Calculated properties

## clean Si-Co-Si trilayer-terminated CoSi2(111), surface Si atom (bonded to 4 Co, and to Hf of the adsorbate; 1.5 Å below the adsorbate-free surface's top heavy atom) beside intact adsorbed HfCp(NMe2)3, coverage = 0.91/nm2
r²SCAN on r²SCAN+rVV10 geometries results
remark: partly dissociated, with a bond stretched by over 18%
Bader charge on Si in the ground state: 0.76 e
atoms-in-molecules (AIM) charge on Si with the core vacancy present and its charge counted: -0.33 e

## Ge–Si oxidation by HO2⁻(aq) in SiGe modeled as the GeH(SiH3)F-SiH3 cluster, stepwise oxidative pathway, 1 M etchant, 3 added explicit waters
ωB97M-V/C-PCM//B3LYP-D4 results
remark: this method missed its lab check; the change with temperature is unreliable; ωB97M-V's barriers for Ge and SiGe are far above those from measured etch rates
log10(k_Eyring/s⁻¹) per bond at 80 °C with 1 mol/L etchant: 7.7

## gallium dangling bond back-bonded to three nitrogen atoms near the interface of SiO2 on polar Al0.25Ga0.75N faces, 0.6 Å into the Al0.25Ga0.75N from interface 1, the metal face, (0001), of Al0.25Ga0.75N against SiO2, total charge 0, reaction: among the atoms of Ga-H + HF, a step that breaks Ga-H and F-H and forms Al-F and H-H
RPBE results
remark: one path at one site in one model; a more direct path may be much lower; an end point may not be fully relaxed; the path dips below its start; not checked against measurements
barrier for the forward reaction: 0.10 eV

## AlH(iPr-amd) adsorbed on Al-terminated NiAl(100), iPr-amd: N,N'-diisopropylacetamidinate
optB88-vdW//rev-vdW-DF2 results
remark: the same calculation in rev-vdW-DF2 missed its lab check
ΔE_form (ref. Al(s), CH4(g), NH3(g), H2(g)): 3.13 eV

## single Co adatom on Cu(111) with Ga in a quarter of its top layer
RPBE results
remark: the same calculation in r2SCAN+rVV10 missed its lab check on metal adatoms; the added element's arrangement is assumed
adatom adsorption energy, E_ads = E(slab+atom) − E(slab) − E(atom): -2.331 eV

## the reaction CHCHNH* → CHCHN* + H* on Al-terminated Ni2Al3(10-11)
RPBE//rev-vdW-DF2 results
remark: not checked against measurements
reaction energy for separately adsorbed reactants and products: 0.31 eV

## (2×1)-reconstructed Si0.5Ge0.5(100) surface with each dimer atom terminated by one hydrogen atom, etch step (*Ge)(*Si)Si(OH)2 + H2O(g) + H2O(g) → (*Si)Si(OH)3 + *GeH + H2O(g) (H2O breaking the Si-Ge back bond, with a second H2O as the proton's relay; once the site has reacted with 1 H2O), at the Si that loses its 2.40 Å bond, starting from O at 1.64 and 1.65 Å, Si at 2.36 Å and Ge at 2.40 Å, 1.22 nm² surface cell
transition-state theory on RPBE//r²SCAN+rVV10 results
remark: r2SCAN+rVV10 missed its lab check on barriers; one random arrangement of the alloy
log10(k/s⁻¹) for barrier crossing from the adsorbed state at 25 °C: -15.2
log10(k/s⁻¹) for barrier crossing from the adsorbed state at 250 °C: -3.8
log10(k/s⁻¹) for barrier crossing from the adsorbed state at 600 °C: 2.2

## amorphous Ga-Zn oxide (Ga:Zn = 1:1), O atom (bonded to 1 Ga and 3 Zn; to 1 Ga and 2 Zn without the defect; 2.70 Å from the defect) at interstitial H (charge -1; as H on metal; nearest metals Zn at 1.6 Å, Zn at 1.8 Å, Ga at 2.9 Å, Zn at 3.2 Å and Zn at 3.3 Å)
r2SCAN results
remark: such values missed their lab check; a learned potential made the glass; usually not the lowest form at this charge
oxygen-17 quadrupolar coupling C_Q: 2.88 MHz
asymmetry parameter η of the electric field gradient tensor: 0.72

## ligand redistribution HfH2I2(g) + SiH4(g) → HfH3I(g) + SiH3I(g)
CCSD(T)//ωB97X-D3(BJ) results
remark: not checked against measurements
heat of reaction ΔH at 298 K: 135.1 kJ mol⁻¹

## fourth transition state in the aqueous cleavage of the Ge-O bond of Ge(OH)3-OSiH3 (a cluster model of SiGe's oxide) by water, 4 further explicit waters, in pure water, associative path; at this point: Ge-O breaks
B3LYP-D4/C-PCM results
length of the Ge–O bond to the leaving group: 2.418 Å
modulus of the imaginary frequency ω_i: 69 1/cm

## hydroxylated anatase TiO2(001) surface with a terminal OH density of 4.7 nm⁻², reaction O-H* + Ti(OMe)4 → O-Ti(OMe)3* + MeOH (first ligand exchange), surface supercell of 1.28 nm²
r²SCAN+rVV10 results
Ti–O distance for the bond formed in the reaction, in the product: 1.92 Å

## β-Si3N4(0001) with 6.0 NH2 and 6.0 NH per nm², reaction Ta-N-H* + TiCl4 → Ta-N-TiCl3* + HCl (next cycle's ligand exchange; following N-H* + TaCl5 → N-TaCl4* + HCl and then N-TaCl4* + NH3 → N-TaCl3(NH2)* + HCl and then N-TaCl3(NH2)* + NH3 → N-TaCl2(NH2)2* + HCl and then N-TaCl2(NH2)2* + NH3 → N-TaCl(NH2)3* + HCl and then N-TaCl(NH2)3* + NH3 → N-Ta(NH2)4* + HCl; the grafted Ta is bonded to one NH of the surface), 1.50 nm² cell
r²SCAN+rVV10 results
remark: the saddle covers only a later part of the step
out-of-plane dipole moment change per cell from the starting surface to the transition state (outward positive): -0.62 e Å